Simulation summary

| compound | space group | method | G [GPa] | Young modulus [GPa] | transverse contraction ratio | ρ_calc [g cm⁻³] | inverse volume compressibility [GPa] | universal anisotropy factor A_U |
|---|---|---|---|---|---|---|---|---|
| Bi5Se5S2 | C2/m, #12 | r2SCAN+rVV10 | 14.9 | 39.7 | 0.34 | 7.44 | 39.6 | 0.81 |